Calculated properties

Within r²SCAN, an O atom (bonded to 2 Ga and 1 Zn; 3.91 Å from the defect) at interstitial H (charge +1; as a hydroxyl; nearest metals Zn at 2.5 Å, Ga at 2.6 Å, In at 2.6 Å, In at 2.7 Å and In at 2.7 Å) in a-InGaZnO (In:Ga:Zn = 2:3:1) (remark: such values missed their lab check; a learned potential made the glass) is found to have a quadrupole coupling C_Q of ¹⁷O of 5.25 MHz and a field-gradient asymmetry η of 0.50.

Within r²SCAN, an O atom (bonded to 2 Ga and 1 Zn at 1.82 to 1.98 Å) in gallium zinc oxide (amorphous, 2 Ga per 1 Zn) (defect-free, melt-quenched sample 4) (remark: such values missed their lab check; a learned potential made the glass) is found to have a quadrupole coupling C_Q of ¹⁷O of 6.17 MHz and a field-gradient asymmetry η of 0.73.

Within LAK on r2SCAN geometries, an O atom (bonded to 2 Ga and 1 Zn; 3.25 Å from the defect) at an O vacancy (charge 0; the missing O was bonded to 2 Ga and 1 Zn; nearest metals Ga at 1.4 Å, Zn at 1.8 Å, Ga at 2.0 Å, Zn at 3.1 Å and Zn at 3.2 Å) in amorphous Ga-Zn oxide (Ga:Zn = 1:1) (remark: such values missed their lab check; a learned potential made the glass) is found to have a quadrupole coupling C_Q of ¹⁷O of -3.00 MHz.

Within r²SCAN, an O atom (bonded to 1 In and 2 Ga at 1.83 to 2.13 Å) in indium gallium oxide (amorphous, 1 In per 5 Ga) (defect-free, melt-quenched sample 6) (remark: such values missed their lab check; a learned potential made the glass) is found to have a quadrupole coupling C_Q of ¹⁷O of 6.12 MHz and a field-gradient asymmetry η of 0.17.

An O atom (bonded to 4 Zn; 3.12 Å from the defect) at an O vacancy holding one H (charge -1; as H on metal; the missing O was bonded to 4 Zn; nearest metals Zn at 1.8 Å, Zn at 1.8 Å, Zn at 2.0 Å, Zn at 2.2 Å and Ga at 3.1 Å) in gallium zinc oxide (amorphous, 1 Ga per 2 Zn) was studied in LAK on r2SCAN geometries (remark: such values missed their lab check; a learned potential made the glass; it may ionize in a larger cell; metals trap two of the electrons, and in HSE06 such forms are almost never as stable as charge +1), where its quadrupole coupling C_Q of ¹⁷O equals 1.79 MHz.

Within r²SCAN, an O atom (bonded to 4 In at 2.13 to 2.53 Å) in indium zinc oxide (amorphous, 1 In per 2 Zn) (defect-free, melt-quenched sample 3) (remark: such values missed their lab check; a learned potential made the glass) is found to have a quadrupole coupling C_Q of ¹⁷O of 2.33 MHz and a field-gradient asymmetry η of 0.85.

Within HSE06 on r2SCAN geometries, an O atom (bonded to 1 In and 2 Zn; 2.65 Å from the defect) at an O vacancy holding one H (charge -1; as H on metal; the missing O was bonded to 3 In and 1 Zn; nearest metals In at 2.0 Å, Zn at 2.2 Å, In at 2.3 Å, In at 2.3 Å and Ga at 3.0 Å) in a-InGaZnO (In:Ga:Zn = 3:1:1) (remark: such values missed their lab check; a learned potential made the glass; it may ionize in a larger cell; metals trap two of the electrons, and in HSE06 such forms are almost never as stable as charge +1; includes a lasting rearrangement of the glass) is found to have a quadrupole coupling C_Q of ¹⁷O of 4.33 MHz.

An O atom (bonded to 1 In, 1 Ga and 1 Zn; 3.30 Å from the defect) at interstitial H (charge +1; as a hydroxyl; nearest metals In at 2.6 Å, Zn at 2.7 Å, In at 2.7 Å, Ga at 2.7 Å and In at 3.0 Å) in a-InGaZnO (In:Ga:Zn = 2:1:2) was studied in r²SCAN (remark: such values missed their lab check; a learned potential made the glass), where its quadrupole coupling C_Q of ¹⁷O equals 5.40 MHz and its field-gradient asymmetry η equals 0.80.